DFT results

According to r2SCAN+rVV10, a N adatom on Cu(111) has a nearest-neighbour distance to Cu at the preferred adsorption site of 1.82 Å, a vertical adatom height in the most favourable adsorption site, referenced to the clean surface's outermost atom of 1.07 Å, a q_Bader at the most stable adsorption site of -0.96 e, an abs(m_s) of the adatom from Hirshfeld partitioning, lowest-energy adsorption site of 0.00 μB and a ΔE(hcp − fcc) of 0.118 eV.